First-principles data

| compound | space group | method | result | measured |
|---|---|---|---|---|
| Zr2P4O11F6 | C2/m | r2SCAN+rVV10 | density 3.18 g/cm³; energy above competing phases 2 meV/atom; cohesive energy 5.74 eV/atom | - |
| MgSc2ON2 | #11 | r2SCAN meta-GGA | density 4.01 g/cm³; energy above competing phases 88 meV/atom; cohesive energy 6.05 eV/atom | - |
| Zn2FeScO5 | Pnma | r2SCAN+U | density 4.96 g/cm³; energy above competing phases 13 meV/atom | - |
| CBi2 | P-3m1 | r2SCAN+rVV10 | density 8.68 g/cm³; energy above competing phases 42 meV/atom; cohesive energy 4.23 eV/atom; states at Fermi level 0.12 per eV per atom | - |
| iron rhodium oxide (Fe3RhO6) | #33 | r2SCAN+U | density 5.64 g/cm³; energy above competing phases 33 meV/atom | - |
| magnesium hafnium vanadium oxide (Mg2HfV2O6) | #62 | r2SCAN+U | density 5.98 g/cm³; energy above competing phases 64 meV/atom | - |
| Ruddlesden–Popper Sr3V2O7 | I4/mmm | r2SCAN+U | density 5.24 g/cm³; energy above competing phases 7 meV/atom | - |
| AuHfTiO5 | Cmm2 | r2SCAN+U | density 8.14 g/cm³; energy above competing phases 60 meV/atom | - |
| gallium selenide (GaSe) | #12 | vdW-DF-cx | density 5.26 g/cm³; energy above competing phases 63 meV/atom | GaSe (hexagonal, layered): density 5.03 g/cm³ |
| iron ruthenium phosphide (FeRuP3) | #12 | r2SCAN+rVV10 | density 6.31 g/cm³; energy above competing phases 123 meV/atom; cohesive energy 4.94 eV/atom; states at Fermi level 0.08 per eV per atom | - |
| silver titanium oxide (AgTiO2) | #194 | r2SCAN+U | density 5.29 g/cm³; energy above competing phases 290 meV/atom; states at Fermi level 0.31 per eV per atom | - |
| TcClF3 | #14 | r2SCAN+rVV10 | density 3.75 g/cm³; energy above competing phases 22 meV/atom; cohesive energy 4.15 eV/atom | - |
| VWSn2 | P-3m1 | r2SCAN meta-GGA | density 8.14 g/cm³; energy above competing phases 87 meV/atom; cohesive energy 4.78 eV/atom; states at Fermi level 0.44 per eV per atom | - |
| strontium molybdenum oxide (Sr2MoO5) | #33 | r2SCAN meta-GGA | density 5.28 g/cm³; energy above competing phases 7 meV/atom; cohesive energy 5.76 eV/atom | - |
| Ag3ScGeO5 | #12 | r2SCAN meta-GGA | density 6.59 g/cm³; energy above competing phases 40 meV/atom; cohesive energy 4.63 eV/atom | - |
| CsMn2SbBr2 | #62 | r2SCAN meta-GGA | density 4.11 g/cm³; energy above competing phases 91 meV/atom; cohesive energy 3.07 eV/atom | - |
| TaC2O6 | Imma | r2SCAN+rVV10 | density 4.31 g/cm³; energy above competing phases 55 meV/atom; cohesive energy 6.51 eV/atom | - |
| strontium tin selenide (SrSn2Se5) | #2 | r2SCAN meta-GGA | density 5.01 g/cm³; energy above competing phases 82 meV/atom; cohesive energy 3.45 eV/atom | - |
| Li3GaP2 | Cmce | r2SCAN meta-GGA | density 2.57 g/cm³; energy above competing phases -40 meV/atom; cohesive energy 3.14 eV/atom | Li3GaP2 (fluorite type): density 2.48 g/cm³ |
| terbium iron carbide (TbFeC) | #131 | r2SCAN meta-GGA | density 7.82 g/cm³; energy above competing phases 24 meV/atom; states at Fermi level 0.34 per eV per atom | - |
| Ag5SbPON | #1 | r2SCAN+rVV10 | density 7.90 g/cm³; states at Fermi level 0.17 per eV per atom | - |
| yttrium chromium carbide (Y2CrC2) | #62 | r2SCAN meta-GGA | density 5.25 g/cm³; energy above competing phases 30 meV/atom; cohesive energy 5.75 eV/atom; states at Fermi level 0.51 per eV per atom | - |
| quartz-type BPO4 | P3121 | r2SCAN meta-GGA | density 3.06 g/cm³; energy above competing phases 27 meV/atom; cohesive energy 5.94 eV/atom | density 3.05 g/cm³ (quartz type, sink-float) |
| Tl(OH)3 | #148 | r2SCAN+rVV10 | density 6.21 g/cm³; energy above competing phases -3 meV/atom; cohesive energy 3.55 eV/atom | - |
| mercury zinc sulfide (Hg2ZnS3) | #9 | r2SCAN+rVV10 | density 6.70 g/cm³; energy above competing phases 35 meV/atom; cohesive energy 2.52 eV/atom | - |
| Lu2HgSiO6 | #134 | r2SCAN+rVV10 | density 9.14 g/cm³; energy above competing phases 297 meV/atom; cohesive energy 5.91 eV/atom | - |
| copper iridium oxide (Cu3IrO5) | #10 | r2SCAN meta-GGA | density 7.76 g/cm³; energy above competing phases 93 meV/atom; cohesive energy 4.40 eV/atom; states at Fermi level 0.21 per eV per atom | - |
| intermetallic Co12Rh3Pt | #44 | revTPSS | density 10.95 g/cm³; states at Fermi level 0.85 per eV per atom | - |
| Cu2PF | #1 | r2SCAN+rVV10 | density 5.44 g/cm³; energy above competing phases 72 meV/atom; cohesive energy 4.02 eV/atom; states at Fermi level 0.26 per eV per atom | - |
| Rb3K(BF4)4 | P-4m2 | r2SCAN meta-GGA | density 3.08 g/cm³; energy above competing phases 7 meV/atom; cohesive energy 4.99 eV/atom | - |
| SrV3NSe4 | #36 | r2SCAN meta-GGA | density 5.21 g/cm³; energy above competing phases 154 meV/atom; cohesive energy 4.64 eV/atom; states at Fermi level 0.32 per eV per atom | - |
| Ta5Ge | P2/m | r2SCAN meta-GGA | density 15.40 g/cm³; energy above competing phases 73 meV/atom; cohesive energy 7.43 eV/atom; states at Fermi level 0.74 per eV per atom | - |